Compound & Space group & Case & Theory & Remark & Result \\
\hline
amorphous InGaZnO4 & - & In atom (with a share of the trapped electrons; neighbours O at 2.14, 2.18, 2.30 and 2.32 Å; nearest metal Ga at 2.61 Å; 1.52 Å from the defect) at an O vacancy holding one H (charge -1; as H on metal; the missing O was bonded to 1 In, 1 Ga and 1 Zn; nearest metals In at 1.5 Å, Ga at 1.6 Å, Ga at 2.6 Å, Ga at 3.5 Å and Ga at 3.6 Å) & r2SCAN meta-GGA & not checked against measurements; a learned potential made the glass; the structure isn't a minimum in HSE06; metals trap two of the electrons, and in HSE06 such forms are almost never as stable as charge +1; without the cell's charged background, about 0.2 eV higher per unit of positive charge; with the core hole its sign may differ & initial-state ΔBE(In 1s) vs. the In mean in the defect-free film -0.04 eV; initial-state indium 1s core-electron binding energy minus that of the same atom without the defect 0.19 eV \\
amorphous ternary oxide containing indium and zinc in a mole ratio of 1 to 3 & - & 54 Zn atoms, defect-free, quenched sample 3 & r2SCAN meta-GGA & not checked against measurements; a learned potential made the glass & average initial-state Zn 1s binding energy shift of the 41 atoms coordinated by 4 O, relative to the average over all Zn atoms -0.01 eV; average initial-state Zn 1s binding energy shift of the 11 atoms coordinated by 5 O, relative to the average over all Zn atoms -0.11 eV \\
gas-phase reaction GeMe3(NMe2) → GeMe2(NMe2) + Me & - & - & PBE0-D3(BJ) & - & bond-breaking enthalpy at 298 K 311.4 kJ/mol; reaction entropy at a temperature of 298 K and a pressure of 1 bar 162 J/(mol K) \\
Y:ZrO₂ in the antipolar Pbca phase, 6.25 cation% Y, with compensating V_O on 1.56% of O sites & - & clamped to the polar phase's (001) plane at -1% biaxial strain, in its own lowest orientation, one quasi-random Zr30Y2O63 cell & r²SCAN+rVV10 & not checked against measurements & shortest cell edge in the pseudocubic setting 5.026 Å; length of the middle pseudocubic axis 5.136 Å; longest pseudocubic lattice parameter 5.228 Å \\
alpha-Al2O3 & R-3c & Bi on Al's site, charge +2 & r2SCAN meta-GGA & - & ⟨q_Bader⟩ over 3 O atoms at 2.0 Å from the defect centre -1.41 e; ⟨q_Bader⟩ over 3 O atoms at 2.1 Å from the defect centre -1.48 e; Bader effective charge of an individual Al atom at a distance of 2.9 Å from the defect center 2.50 e; ⟨q_Bader⟩ over 3 Al atoms at 3.0 Å from the defect centre 2.51 e; ⟨q_Bader⟩ over 3 O atoms at 3.2 Å from the defect centre -1.67 e; ⟨q_Bader⟩ over 2 Al atoms at 3.3 Å from the defect centre 2.51 e \\
clean (110) surface of tungsten & - & surface W atom (bonded to 10 W, and to Cl of the adsorbate; level with the adsorbate-free surface's top heavy atom; one of 5 alike) beside the adsorbed product of the step MoO2Cl* → MoO2* + Cl* (earlier: MoO2Cl2 dissociates at its bond to Cl), coverage 0.88 per nm² & r²SCAN ΔSCF on r²SCAN+rVV10 geometries & its lab check passed, but had no case like this; the product may have lower forms & W 4f7/2 core-level binding energy relative to E_F (calibrated against one experimental peak) 31.16 eV; W 4f7/2 CLS relative to the substrate component -0.24 eV; initial-state term of ΔE_B(W 4f7/2) relative to the substrate line 0.00 eV; W 4f7/2 final-state shift vs. the substrate line -0.24 eV \\
tetragonal (P42/nmc) HfO2 with Y on 12.5% of the cation sites, Ce on 6.25% of the cation sites and compensating vacancies on 3.12% of the O sites & - & stress-free, one quasi-random Hf26Y4Ce2O62 cell & r²SCAN+rVV10 & not checked against measurements; the tetragonal cell is distorted, and is tetragonal only on average & one third of the trace of the optical dielectric tensor 4.79 \\
amorphous ternary oxide containing indium and gallium in a mole ratio of 1 to 2 & - & Ga atom (bonded to 5 O at 1.88 to 2.11 Å), defect-free, quenched sample 2 & HSE06 on r²SCAN geometries & such values missed their lab check; a learned potential made the glass & gallium-71 quadrupolar coupling C_Q 21.2 MHz \\